Simulation summary

Formula & Symmetry & System & Functional & Result & measured \\
\hline
chalcopyrite AgInSe2 & I-42d & -4.5% uniaxial strain along [110], other dimensions held & r2SCAN meta-GGA & calculated band gap 0.46 eV & unstrained AgInSe2 (chalcopyrite, I-42d): band gap = 1.24 eV \\
BeZnTe2 & Pmn21 & +2.4% uniaxial strain along [001], other dimensions held & DFT (PBEsol) & lowest optical phonon at the zone centre (negative if imaginary) 52.43 cm⁻¹; mean electronic relative permittivity 8.271; long-wavelength refractive index (mean over directions) 2.876 & - \\